Cd₃ZnTe₄ (I-42m) was studied in r²SCAN+rVV10 and r²SCAN, where its electron Frohlich coupling equals 0.284, its electron polaron binding equals 6.1 meV, its electron polaron mass equals 0.10 m_e, its hole Frohlich coupling equals 0.638, its hole polaron binding equals 14 meV and its mean longitudinal polar phonon equals 21 meV.
Within r²SCAN+rVV10 and r²SCAN, La₃AlS₆ (Cmc2₁) is found to have an electron Frohlich coupling of 2.39, an electron polaron binding of 91 meV, a hole Frohlich coupling of 2.49, a hole polaron binding of 94 meV, a hole polaron mass of 2.4 m_e and a mean longitudinal polar phonon of 37 meV.
Mg2V2O7 (P-1) was studied in r²SCAN, where its highest mode slope equals 2.4 cm-1/GPa, its highest mode Gruneisen parameter equals 0.19 and its bulk modulus equals 84 GPa.
Within HSE06 + spin-orbit coupling, conduction-band electrons in SrAlSiN₃ (P2₁) is found to have a highest power factor over relaxation time (300 K) of 18 ×10¹⁰ W/(m K² s), a highest power factor over relaxation time (600 K) of 41 ×10¹⁰ W/(m K² s) and a highest power factor over relaxation time (900 K) of 63 ×10¹⁰ W/(m K² s).